[MACE-MPA-0 (machine-learned potential)] Ga3PAsSb [P3m1], (11-20) surface, 4.1 Å film: surface energy = 0.44 J/m²
[DFT-PBEsol] CoFeB(010) slab [Ima2], slab thickness = 10.0 Å: surface energy = 3.57 J/m²
[DFT-PBEsol] rock salt RbCl(001) slab [Fm-3m], slab thickness = 16.4 Å: surface energy = 0.12 J/m²
[revPBE] L12 Ir3V(111) slab, slab thickness = 11.0 Å (remark: doubtful: it includes the strain energy of another functional's geometry): surface energy = 2.33 J/m²
[DFT-PBEsol] rock salt LaSb(001) slab, slab thickness = 9.7 Å: surface energy = 0.58 J/m²
[DFT-PBE] ordered NiGe0.5Si0.5(010) slab [Pmc21], slab thickness = 11.3 Å (remark: doubtful: it includes the strain energy of another functional's geometry): surface energy = 2.03 J/m²
[PET-OMAD-S (machine-learned potential)] MoHfAs2(010) slab [Imm2], slab thickness = 7.1 Å: surface energy = 1.78 J/m²
[PBE+D3(BJ)] thortveitite-type In2Si2O7(110) slab, slab thickness = 15.6 Å (remark: doubtful: it includes the strain energy of another functional's geometry): surface energy = 1.02 J/m²